Simulation summary

r2SCAN meta-GGA gives Zr4Ta2C5 (C2/m) a mean density of states in a window of roughly ±0.4 eV centred on EF of 0.275 states/eV per atom, a G_Hill of 158.6 GPa, a polycrystalline Young's modulus (Hill) of 384.0 GPa, a Hill-averaged Poisson ratio of 0.211, a longitudinal wave velocity of the polycrystalline aggregate of 7.001 km s⁻¹ and an aggregate shear-wave velocity VS of 4.238 km s⁻¹.

DFT (PBEsol) predicts that In substituting for Ga in Sc2ZnGa (P4/mmm) (1 in 8) has a substitution energy of 0.47 eV.

r2SCAN meta-GGA predicts that Y2Sc2In2O (No. 139) has a V/N of 22.5 Å³ per atom.

DFT (PBEsol) predicts that the neutral point defect H_i in ScRu6P4 (No. 187) (33-atom cell) has a mean density of states in a window of roughly ±0.4 eV centred on EF of 0.423 states/eV per atom.

rev-vdW-DF2 predicts that Pb substituting for Mo (site 2 of 3) in Nb9Mo7 (Pm-3m) (1 in 14) (remark: doubtful: it includes the strain energy of another functional's geometry) has a substitution energy of 1.94 eV.

HISS gives a sheet of SbAsO3 (P21/c) (3 layers) a calculated bandgap of 5.28 eV.

DFT (PBEsol) gives the neutral point defect N_i in ordered In0.5Al0.5N (No. 31) (32-atom cell) a total magnetic moment per cell of 1 Bohr magnetons and a maximum local spin moment of 0.296 Bohr magnetons.

rev-vdW-DF2 predicts that the (110) surface of TiNbWAl (P4mm) (9.2 Å film) (remark: doubtful: it includes the strain energy of another functional's geometry) has an E_surf of 2.48 J m⁻².

r2SCAN meta-GGA predicts that the point defect P_O (site 1 of 2) in Mg2ScNbO6 (No. 146) (1 in 24) has a total magnetic moment per cell of 1 Bohr magnetons and a maximum local spin moment of 0.438 Bohr magnetons.

r2SCAN meta-GGA predicts that the point defect In_Sn in ordered Sn0.125Ge0.875 (No. 12) (1 in 4) has a unit-cell parameter a of 14.21 angstrom, a lattice parameter b of 8.177 angstrom, a lattice constant c of 7.102 angstrom, a mean distance between the dopant and its 4 nearest neighbours of 2.589 angstrom and a relative change in volume per atom of -0.042 %.

r²SCAN+D4 predicts that a nanosheet of gallium monochloride (GaCl) (No. 12) (4 layers) has an electron affinity (EA) of 3.97 eV.

r²SCAN+D3(BJ) predicts that a neutral Sc vacancy (site 2 of 2) in Sc2GeSe4 (R3m) (28-atom cell) has a mean radial shift ⟨Δr⟩ of the defect's first neighbours (negative if inward) of 0.043 angstrom and a max. displacement of host atoms of 1.056 angstrom.

rVV10 predicts that the point defect Se_S (site 1 of 3) in Ge2Sb4S3Te5 (No. 8) (1 in 9) has a substitution energy of 0.22 eV.

rVV10 gives HMnCl3 (No. 2) (remark: not the ground state; doubtful) a hole effective mass (harmonic mean over directions) of 1.478 mₑ.

HSE06 hybrid DFT gives a (001) thin film of Zr3NbBi (about 11 Å thick (on the ordered crystal's own axes)) a calculated bandgap of 0.00 eV.

r²SCAN+rVV10 predicts that the point defect I_Se (next to 3 Sb) in Ge2Sb4Se3Te5 (No. 8) (1 in 9) has a substitution energy of 0.27 eV.